| formula | space group | case | method | remark | result |
|---|---|---|---|---|---|
| (110) surface of molybdenum, initially bare, with 14.3 sulfur atoms added per square nanometer | - | recoil ejection of S from the surface, kick along the outward normal to the S atom, which has 1 S-Mo bond to the surface and is outermost, 0.84 nm² cell at 0 K, one trajectory after a recoil of 6.231 eV | r2SCAN molecular dynamics | - | magnetization integrated over the atomic spheres of the S at 127.18 fs 1.01 μB |
| α-quartz SiO2(0001) with 9.7 geminal silanols per nm² | - | surface O atom (bonded to H and Si, and to Al of the adsorbate; donating an H bond to O; level with the adsorbate-free surface's top heavy atom) beside the adsorbed product of the step O-H* + AlMe3 → O-AlMe2* + CH4, coverage 0.70 per nm² | r2SCAN+rVV10 | the product may have lower forms | r(O-H) 0.99 Å; r(O-Si) 1.67 Å; O–Al(ads) bond length 1.93 Å; H···O distance of the donated hydrogen bond 1.81 Å |
| TiN | Fm-3m | Cd migration by the vacancy mechanism, on N's site, paired with a vacancy of N | PBEsol on r2SCAN geometries | not checked against measurements | impurity–vacancy binding energy (positive if attractive) 0.04 eV |
| an isolated pair of neutral Lu and Ta atoms | - | lowest electronic state found, relative to the separate atoms | scalar-relativistic Hartree-Fock | not checked against measurements; lacks spin-orbit coupling, which matters here | interatomic potential at 1.1 Å 159.8 eV; interatomic potential at 1.2 Å 101.2 eV; interatomic potential at 1.3 Å 65.69 eV; interatomic potential at 1.4 Å 42.84 eV; interatomic potential at 1.5 Å 27.89 eV; interatomic potential at 1.6 Å 18.31 eV |
| C-type Y<sub>2</sub>O<sub>3</sub> | - | nearest-neighbor H<sub>i</sub>–F<sub>O</sub> pair, charge -1, spin 1/2, about C1 symmetry, nucleus: Y with 5 O at 2.20 to 2.34 Å and 1 F at 2.35 Å, with the most spin | r2SCAN on HSE06 geometries | hardly checked against measurements for such a metal; the orbital term is left out, and may be large; the isotropic part lacks core polarization | A<sub>iso</sub>(⁸⁹Y) -50.2 MHz; ⁸⁹Y dipolar hyperfine coupling constant T (A∥ = A<sub>iso</sub> + 2T) -2.56 MHz |
| stepped Nb(110) surface with a single Ti adatom at a close-packed step | - | - | transition-state theory on RPBE with PBEsol's prefactor | the same calculation in r2SCAN+rVV10 missed its lab check on barriers; functionals disagree on its spin; the slab's magnetism may be an artefact | terrace diffusion hop rate per path at 25 °C 9.3e+09 s⁻¹; terrace diffusion hop rate per path at 100 °C 2.6e+10 s⁻¹ |
| SiI<sub>4</sub>* → SiI<sub>3</sub>* + I* elementary reaction on Si-terminated ZrSi<sub>2</sub> ((021) facet, axes c < a < b) | - | - | RPBE//rev-vdW-DF2 | it probably has a faster way to split | reaction barrier measured from the adsorbed reactant 0.16 eV; energy of the activated complex relative to the reactant in the gas phase 0.21 eV |
| P_Ru in the outermost atomic layer of Ru(10-11) | - | - | rev-vdW-DF2 | - | height of the phosphorus atom over the uppermost atoms of the pristine surface -0.13 Å; off-center displacement of P 0.13 Å; shortest P–Ru distance 2.48 Å; AIM atomic charge q_P -0.33 e; largest atomic displacement in the host lattice 0.05 Å |
| Si<sub>3</sub>N<sub>4</sub> on (001)-oriented Si | - | Si atom (bonded to 4 Si at 2.30 to 2.48 Å; 3.5 Å from the defect's centre; 2.6 Å into the Si from the interface) at an N dangling bond (backed by two Si) with added H (charge +2; 0.1 Å into the amorphous Si3N4 from the interface) in a stack | PBEsol ΔSCF on HSE06 geometries | atoms' shifts narrowly missed their lab check; one small model of the interface; includes a wider rearrangement of the stack; the frozen core made Si's shifts 12% too large in test molecules | ΔBE (Si 2p, same atom, with defect minus without) 0.53 eV; initial-state term of ΔE<sub>B</sub>(Si 2p) relative to the same atom in the defect-free model 0.80 eV; core-hole screening contribution to the Si 2p shift with respect to the same atom in the absence of the defect -0.27 eV |
| Si–N scission of a water-solvated silicon nitride cluster (Si(NH<sub>2</sub>)<sub>2</sub>(OH)-N(SiH<sub>3</sub>)<sub>2</sub>) by H<sub>3</sub>PO<sub>4</sub> in combination with the H<sub>3</sub>O⁺ cation | - | 3 further explicit waters, etchant at 1 mol/L, its parts already together, associative path | ωB97M-V/SMD//B3LYP-D4 | this method missed its lab check | IM3 adduct electronic energy (vs. free reactants) -150.7 kJ mol⁻¹; electronic energy of TS4 (H transfer) relative to the separated reactants -119.6 kJ mol⁻¹; electronic energy change from the separate reactants to the fourth intermediate (adduct) -176.5 kJ mol⁻¹; electronic energy of TS5 (Si–N bond cleavage) relative to the separated reactants -151.7 kJ mol⁻¹; product complex (PC) electronic energy relative to infinitely separated reactants -200.4 kJ mol⁻¹ |
| clean Ta(110) | - | surface Ta atom (bonded to H and 10 Ta, and to C of the adsorbate; 0.1 Å above the adsorbate-free surface's top heavy atom; one of 4 alike) beside reacted Pt(MeCp)Me3 (split into C8H13Pt (on Ta) and CH3 (on Ta)), coverage 0.81 per nm² | r2SCAN ΔSCF on r2SCAN+rVV10 geometries | its lab check passed, but had no case like this; other products may be lower | Ta 4f7/2 core-level binding energy (CLBE, Fermi-level reference, aligned to one measured peak) 21.97 eV; Ta 4f7/2 binding energy shift relative to the substrate peak 0.41 eV; initial-state term of ΔE<sub>B</sub>(Ta 4f7/2) relative to the substrate line 0.50 eV; final-state contribution to the Ta 4f7/2 core-level shift relative to the substrate peak -0.09 eV |
| NF<sub>3</sub>/monolayer WSe<sub>2</sub>, freestanding | - | coverage 0.66 per nm², intact | r2SCAN+rVV10 | - | distortion energy of the surface on adsorption 0.00 eV; adsorbate contribution to the deformation energy 0.00 eV; interaction energy of adsorbate and substrate frozen in their adsorbed geometries -0.18 eV; dispersion component of the adsorption energy from the nonlocal correlation functional -0.14 eV; ΔE<sub>ZPE</sub> on adsorption 0.01 eV; maximum adsorbate vibrational wavenumber (harmonic approximation) 1034 cm^-1 |
| gaseous SeO2F2 | - | name: difluorodioxoselenium | G0W0@ωB97X-D3(BJ)//ωB97X-D3(BJ) | - | binding energy of the occupied level numbered 7 from the HOMO, degenerate sets counted once 19.1 eV |
| pristine NiAl(110) | - | ordered monolayer of the thiol C11H24OS (R-SH → RS* + ½ H2, R = 11-hydroxyundecyl), 4.33 molecules per nm², 1 per cell | r2SCAN+rVV10 on rev-vdW-DF2 geometries | not checked against measurements | monolayer formation energy per molecule from the uncoated substrate and the vapor (negative values favorable) -2.18 eV; work function of the surface without the monolayer 4.90 eV |
| H-decorated O_C near the interface of SiO<sub>2</sub> on 4H-SiC(11-20) | - | 2.5 Å into the 4H-SiC from interface 1 | HISS | one site in one model; includes a wider rearrangement of the stack; the same calculation in HSE06 missed its lab check | trap energy E<sub>T</sub> − E<sub>V</sub> for the +2/+1 transition, with E<sub>V</sub> of 4H-SiC 0.12 eV |
| SiH<sub>3</sub>CH<sub>3</sub>* on Mo<sub>3</sub>Si(110) (Si-terminated) with 17.7 F per nm² pre-adsorbed | - | 1.35 nm² cell | RPBE//rev-vdW-DF2 | the same calculation in rev-vdW-DF2 missed its lab check on clean surfaces; the surface itself rearranges; it binds differently on the clean surface | adsorption energy relative to that on the clean surface (positive = destabilized) 0.87 eV |
| β-Si<sub>3</sub>N<sub>4</sub>(0001) with 6.0 surface NH<sub>2</sub> and 6.0 surface NH species per square nanometre | - | reaction N-H* + Sb(NMe2)3 → N-Sb(NMe2)2* + HNMe2 (first ligand exchange), 1.50 nm² cell | r2SCAN+rVV10 | - | difference in zero-point energy between the transition state and the adsorbed state -0.08 eV; ZPE correction to the transition state energy, referenced to the separated reactants -0.08 eV; ZPE shift of the initial-state adsorption energy (before reaction) 0.00 eV; zero-point vibrational energy (ZPVE) correction to the reaction energy between separated reactants and separated products -0.01 eV |
| rutile SnO<sub>2</sub> | - | Pd<sub>Sn</sub>, net spin 0 μB at charge 0 and 1 μB at charge -1 | HSE06 | from an extrapolated curve; such barriers missed their lab check, and real ones can be far lower | electron capture barrier from Marcus theory (initial charge state 0) 0.24 eV; non-radiative hole-capture barrier by Marcus theory, starting from charge state -1 0.69 eV |
| Mg on Ga's site with added H near the interface of amorphous SiO2 on amorphous InGaZnO4 | - | 2.7 Å into the amorphous InGaZnO4 from interface 1 | r2SCAN | one site in one model; shallow levels aren't counted | thermodynamically stable charge state for all Fermi levels in the gap of amorphous InGaZnO<sub>4</sub> 0.00 e |
| zinc-blende ZnS | F-43m | vacancy of S next to interstitial H, charge -1, C2v symmetry, local vibrational mode: the 2nd highest of 3, a bend or wag of H across its bonds to Zn and Zn | HSE06 at r2SCAN's lattice | the cell may be too small | harmonic frequency calculated in the 64-atom host supercell with one k-point 642 cm^-1 |
| an O vacancy near the interface of amorphous SiO2 on monolayer MoS2 | - | 4.5 Å into the amorphous SiO2 from interface 1, total charge 0, reaction: Si-Si + a free H atom → Si• + H-Si, or a bridge of H | HISS | one path at one site in one model; may include a change elsewhere in the stack; not checked against measurements | energy of the transition state relative to the neutral site alone and a free H atom 0.14 eV; E<sub>final</sub> (ref. neutral site + isolated H atom) -0.70 eV |
| Cp adsorbed on Si-terminated HfSi(210) (axes b < c < a) | - | - | r2SCAN+rVV10//rev-vdW-DF2 | the same calculation in rev-vdW-DF2 missed its lab check | energy of formation from CH<sub>4</sub>(g) and H<sub>2</sub>(g) 5.13 eV |
| layered hexagonal phase of GaN containing calcium at 8.33% and zirconium at 8.33% of the cation sites, constrained to stay flat | - | clamped to the wurtzite phase's (0001) plane at -2% biaxial strain, one quasi-random Ga40Ca4Zr4N48 cell | r2SCAN+rVV10 | not checked against measurements | unit-cell edge length a 3.201 Å; cell length c 5.454 Å |
| reaction step from Al(CH<sub>3</sub>)<sub>3</sub>* and WOF<sub>4</sub>* to Al(CH<sub>3</sub>)<sub>3</sub>F* and WOF<sub>3</sub>* on the W(110) facet | - | - | harmonic transition-state theory on rev-vdW-DF2 | this method missed its lab check on barriers; further bonds break past the saddle | log10(k<sub>f</sub>/s⁻¹) at 200 °C, per site at unit coverages 10.2; log10(k<sub>f</sub>/s⁻¹) at 300 °C, per site at unit coverages 10.6; log10(k<sub>f</sub>/s⁻¹) at 400 °C, per site at unit coverages 10.9 |